Within GGA-PBEsol, orthorhombic Ca2BN2Cl (001) [Pnma, orthorhombic] (slab thickness = 9.0 Å) is found to have an electron affinity of 2.8 eV.
anti-Ruddlesden-Popper Na4OI2 (100) (slab thickness = 6.9 Å) was studied in GGA-PBEsol, where its electron affinity equals 2.4 eV.